First-principles data

crystal	symmetry	case	method	remark	result
BaPbF6	R-3	(11-20) surface, 11.1 Å film	PBEsol+D3(BJ)	doubtful: it includes the strain energy of another functional's geometry	surface energy γ 0.4 J/m^2
Ta-Nb-Mo compound Ta₃NbMo₄	P4/mmm, tetragonal	Hf_Nb defect, 1 in 4	r²SCAN	-	substitution energy E_sub 0.4 eV
HfAg₂RbCsSe₄	P2, monoclinic	neutral Hf_Ag defect (site 2 of 2), 36-atom cell	PBEsol	doubtful: the moment doesn't fit the electron count, so bands are partly filled on this k-mesh	calculated largest Eg near the Fermi energy 1.305 eV; calculated E_gap (HOMO-LUMO) 0.000 eV
Hf6NO	P-31c	S substituting for N, 1 in 4	HSE06	doubtful: it includes the strain energy of another functional's geometry	substitution energy E_sub 1.5 eV
cubic NiRbF₃	-	Fe_Ni defect, 1 in 6	HSE06	-	calculated largest Eg near the Fermi energy 2.851 eV; calculated E_gap (HOMO-LUMO) 2.670 eV; total magnetic moment per cell 2 Bohr magnetons; largest local magnetic moment (spin contribution) 3.704 Bohr magnetons
Zr2VN3	Immm	-	r²SCAN	-	net magnetic moment μ 0.3 μB/atom
PtSnTiS₄Se₂	Cm, monoclinic	-	RPA@r2SCAN	-	formation energy from the elements -0.8 eV per atom
cesium copper antimonide (Cs₅CuSb₂)	R3̄m, rhombohedral	(112̄0) surface, 9.5 Å film	r²SCAN	-	surface energy γ 0.3 J/m^2
titanium tantalum niobium carbide (Ti₂TaNbC₄)	Pmmm, orthorhombic	N_C defect (next to 2 Ta and 4 Ti), 1 in 16	HSE06	-	substitution energy E_sub -1.3 eV
Sc-Pt-Zn compound Sc₂Pt₅Zn	Pbam, orthorhombic	(100) surface, 5.6 Å film	WC	doubtful: it includes the strain energy of another functional's geometry	surface energy γ 2.3 J/m^2
gupeiite (Fe₃Si)	-	Na_Fe defect (next to 4 Fe and 4 Si), 1 in 24	r²SCAN	-	a-axis length 5.682 Å; average nearest-neighbor distance at the 8-coordinate dopant site 2.589 Å; volumetric strain based on volume per atom 3.282 %
NaFeH3	P63/mmc	Cr substituting for Fe, 1 in 6	PBEsol	-	density of states within about 0.4 eV of the Fermi energy 0.326 states/eV per atom; spin polarisation near the Fermi level -54.27 %; total magnetic moment per cell 10.06 Bohr magnetons; largest local magnetic moment (spin contribution) 2.216 Bohr magnetons
barium manganese tantalum oxide (Ba₄MnTaO₈)	Cmmm, orthorhombic	neutral V_O defect (next to 1 Mn and 1 Ta), 28-atom cell, from the pure elements	r²SCAN	-	E_form 5.5 eV
Sr₇H₁₂Br₂	P6̄, hexagonal	neutral V_Br defect (15-fold site), 63-atom cell	r2SCAN+D3(BJ)-ATM	-	total magnetic moment per cell 1 Bohr magnetons; largest local magnetic moment (spin contribution) 0.014 Bohr magnetons
yttrium scandium aluminum nitride (YSc₃Al₄N₈)	Cm, monoclinic	-	HSE06	-	calculated largest Eg near the Fermi energy 2.002 eV; calculated E_gap (HOMO-LUMO) 2.002 eV
Ca-Mg compound Ca₄Mg	P4̄2₁c, tetragonal	(001) surface, 11.5 Å film	HSE06	doubtful: it includes the strain energy of another functional's geometry	surface energy γ 0.6 J/m^2
Ta-Co-Al compound TaCo₂Al	Fm3̄m, cubic	Y_Ta defect, 1 in 8	PBEsol	-	substitution energy E_sub 0.5 eV
Zr-Ni-Zn compound ZrNi₃Zn₂	P3̄m1, trigonal	(101̄0) surface, 3.6 Å film	r²SCAN	-	density of states within about 0.2 eV of the Fermi energy 0.404 states/eV per atom
AlGa₂P₂Sb	Cm, monoclinic	(010) surface, 8.0 Å film	HSE06	-	surface energy γ 0.7 J/m^2
HgCu₂GeTe₃S	Cm, monoclinic	-	r²SCAN	-	optical reflectivity at a wavelength of 589 nm 32.12 %; refractive index n (λ = 589 nm) 3.074; extinction coefficient at 589 nm 1.231; refractive index n (λ = 193 nm) 1.771; extinction coefficient at 193 nm 2.003
niobium molybdenum silicide (NbMoSi)	Pnma, orthorhombic	(001) surface, 16.1 Å film	PBEsol	-	density of states within about 0.2 eV of the Fermi energy 0.801 states/eV per atom
CoPtNiAl	R3m	(11-20) surface, 8.1 Å film	EAM (force field)	-	surface energy γ 1.9 J/m^2
Al₃GaP₂Sb₂	Cm, monoclinic	(010) surface, 4.1 Å film	r2SCAN+D3(BJ)	-	electron affinity (EA) 3.7 eV
Pd-Au-Cu compound Pd₃Au₄Cu	C2/m, monoclinic	(010) surface, 10.0 Å film	HSE06	doubtful	density of states within about 0.2 eV of the Fermi energy 0.207 states/eV per atom